Simulation summary

## Cs2V5O13 [I4mm, No. 107]
r2SCAN results
lattice parameter a: 7.802 angstrom
c-axis lattice parameter: 11.74 angstrom
experiment: a = 7.762, c = 11.74 Å (tetragonal, X-ray diffraction)